Relaxed structures from a DFT study of the gas-phase ligand exchange Ti(N(CH3)2)2Cl2 + BH3 → TiH(N(CH3)2)2Cl + BH2Cl

They can include metastable forms and fragments. Learned potentials proposed many of the starting structures.

An intermediate (1 B, 4 C, 2 Cl, 15 H, 2 N and 1 Ti atoms, singlet), relaxed in ωB97X-D3(BJ):
25
pbc="F F F"
Ti -0.351 0.651 0.13
C 1.198 0.025 -2.048
H 1.871 -0.837 -2.21
H 1.463 0.825 -2.761
H 0.17 -0.295 -2.278
N 1.3 0.498 -0.672
C 2.632 0.922 -0.293
H 2.986 1.733 -0.956
H 2.639 1.286 0.742
H 3.345 0.081 -0.371
C -0.46 -2.307 -0.035
H -0.927 -2.881 -0.857
H 0.604 -2.162 -0.265
H -0.531 -2.913 0.886
N -1.118 -1.028 0.141
C -2.534 -1.135 0.457
H -2.987 -0.138 0.558
H -2.689 -1.686 1.402
H -3.071 -1.664 -0.351
Cl -1.638 1.832 -1.297
Cl 0.665 0.5 2.437
B -0.467 1.997 2.019
H -0.696 2.709 2.946
H -1.499 1.447 1.606
H 0.094 2.543 1.07

The reactants' complex (1 B, 4 C, 2 Cl, 15 H, 2 N and 1 Ti atoms, singlet), relaxed in ωB97X-D3(BJ):
25
pbc="F F F"
Ti -0.421 0.835 0.711
C 2.017 0.629 -0.592
H 2.746 -0.194 -0.482
H 2.535 1.509 -1.01
H 1.254 0.313 -1.322
N 1.403 0.952 0.69
C 2.327 1.386 1.722
H 2.877 2.287 1.398
H 1.781 1.621 2.645
H 3.064 0.592 1.94
C -2.323 -1.106 0.6
H -2.592 -1.755 1.452
H -2.832 -0.138 0.746
H -2.709 -1.543 -0.335
N -0.879 -0.921 0.524
C -0.127 -2.121 0.228
H 0.949 -1.903 0.224
H -0.412 -2.52 -0.762
H -0.321 -2.9 0.986
Cl -1.293 1.993 -1.087
Cl -1.203 1.652 2.624
B -1.45 0.442 -2.616
H -1.387 1.148 -3.586
H -2.521 -0.027 -2.332
H -0.479 -0.23 -2.366
